DFT results

## post-reaction complex of the ligand exchange SiH$_{2}$I$_{2}$ + AlH$_{3}$ → SiH$_{3}$I + AlH$_{2}$I in the gas phase, singlet state
ωB97X-D3(BJ) results
entropy difference ΔS vs. free reactants (298 K, 1 bar): -128.5 J/(mol K)
additional inter-reactant I–Al bond distance: 2.79 Å
bond order (Mayer) of the additional I···Al bonding interaction between the reactants: 0.42
net charge of the first reactant fragment from Hirshfeld population analysis: 0.10 e

## product complex of the gas-phase abstraction Co(tmeda)Cl2 + SiH3 → Co(tmeda)Cl + SiH3Cl, triplet; tmeda: tetramethylethylenediamine
ωB97X-D3(BJ) results
remark: spin-contaminated
entropy difference ΔS vs. free reactants (298 K, 1 bar): -160.8 J/(mol K)
additional inter-reactant Co–Si bond distance: 2.31 Å
bond order (Mayer) of the additional Co···Si bonding interaction between the reactants: 0.61
additional inter-reactant Co–H bond distance: 1.61 Å
bond order (Mayer) of the additional Co···H bonding interaction between the reactants: 0.40
net charge of the first reactant fragment from Hirshfeld population analysis: -0.07 e

## reactant complex of the gas-phase abstraction Ru(EtCp)(dmpd) + OH → Ru(CH3C(CH2)CHC(CH2)CH2)(EtCp) + H2O, doublet; dmpd: 2,4-dimethylpentadienyl
ωB97X-D3(BJ) results
entropy difference ΔS vs. free reactants (298 K, 1 bar): -142.9 J/(mol K)
additional inter-reactant Ru–O bond distance: 1.94 Å
bond order (Mayer) of the additional Ru···O bonding interaction between the reactants: 0.95
net charge of the first reactant fragment from Hirshfeld population analysis: 0.26 e
spin density summed over the first reactant's atoms: 0.83

## reaction intermediate for the protolytic cleavage MoO$_{2}$Br$_{2}$ + N$_{2}$H$_{4}$ → MoO$_{2}$(NH$_{2}$NH)Br + HBr (gas phase), singlet state, with the old H-N and the new Mo-N as its only reacting bonds
ωB97X-D3(BJ) results
entropy difference ΔS vs. free reactants (298 K, 1 bar): -163.5 J/(mol K)
additional inter-reactant Br–H bond distance: 2.10 Å
bond order (Mayer) of the additional Br···H bonding interaction between the reactants: 0.28
net charge of the first reactant fragment from Hirshfeld population analysis: -0.38 e

## post-reaction complex of the ligand exchange TaBr$_{5}$ + AlH$_{3}$ → TaHBr$_{4}$ + AlH$_{2}$Br in the gas phase, singlet state
ωB97X-D3(BJ) results
entropy difference ΔS vs. free reactants (298 K, 1 bar): -139.0 J/(mol K)
additional inter-reactant Ta–Al bond distance: 2.95 Å
bond order (Mayer) of the additional Ta···Al bonding interaction between the reactants: 0.28
additional inter-reactant Ta–H bond distance: 1.87 Å
bond order (Mayer) of the additional Ta···H bonding interaction between the reactants: 0.51
additional inter-reactant Br–Al bond distance: 2.40 Å

## gas-phase adduct of InCl$_{3}$ with SiH$_{2}$Cl$_{2}$ preceding the silylation step that forms In(SiHCl$_{2}$)Cl$_{2}$ and HCl, singlet state
ωB97X-D3(BJ) results
entropy difference ΔS vs. free reactants (298 K, 1 bar): -144.3 J/(mol K)
additional inter-reactant In–Cl bond distance: 2.68 Å
bond order (Mayer) of the additional In···Cl bonding interaction between the reactants: 0.30
net charge of the first reactant fragment from Hirshfeld population analysis: -0.18 e

## reactant complex of the gas-phase oxidative addition Ir(Me-amd)(CO) + HCl → IrH(Me-amd)Cl(CO), singlet; Me-amd: N,N'-dimethylacetamidinate
ωB97X-D3(BJ) results
entropy difference ΔS vs. free reactants (298 K, 1 bar): -137.9 J/(mol K)
net charge of the first reactant fragment from Hirshfeld population analysis: -0.22 e

## the product complex of the gas-phase reaction SiCl3(CH2CH2CH3) + Si(O)(OSiH3)3 → SiCl3(CHCH2CH3) + Si(OH)(OSiH3)3, doublet; second reactant: a molecular model of a non-bridging oxygen, which is an Si-O radical; surface modeled: silica
ωB97X-D3(BJ) results
entropy difference ΔS vs. free reactants (298 K, 1 bar): -198.7 J/(mol K)
net charge of the first reactant fragment from Hirshfeld population analysis: 0.25 e
spin density summed over the first reactant's atoms: 0.98

## pre-reaction complex of the gas-phase ligand exchange WCl$_{6}$ + AlH$_{3}$ → WHCl$_{5}$ + AlH$_{2}$Cl, singlet state
ωB97X-D3(BJ) results
entropy difference ΔS vs. free reactants (298 K, 1 bar): -111.5 J/(mol K)
net charge of the first reactant fragment from Hirshfeld population analysis: 0.29 e

## oxidative-addition intermediate in the homogeneous gas reaction between RhCl3 and SiH4 that produces RhH(SiH3)Cl3, singlet, with both the old and the new bonds
ωB97X-D3(BJ) results
remark: a ground state's spin is unsure
entropy difference ΔS vs. free reactants (298 K, 1 bar): -149.8 J/(mol K)

## association complex formed by PtCl2(CO)2 and BH3 in the gas phase before they exchange ligands to yield PtHCl(CO)2 and BH2Cl, singlet
ωB97X-D3(BJ) results
entropy difference ΔS vs. free reactants (298 K, 1 bar): -134.4 J/(mol K)
net charge of the first reactant fragment from Hirshfeld population analysis: 0.36 e

## reactant complex of the gas-phase abstraction Ru(CH2CHCHCH2)(PhEt) + OH → Ru(cyclo[C(CH2CH2)CHCHCHCHCH])(CH2CHCHCH2) + H2O, doublet; PhEt: ethylbenzene
ωB97X-D3(BJ) results
entropy difference ΔS vs. free reactants (298 K, 1 bar): -119.7 J/(mol K)
additional inter-reactant Ru–O bond distance: 1.94 Å
bond order (Mayer) of the additional Ru···O bonding interaction between the reactants: 0.81
net charge of the first reactant fragment from Hirshfeld population analysis: 0.30 e
spin density summed over the first reactant's atoms: 0.97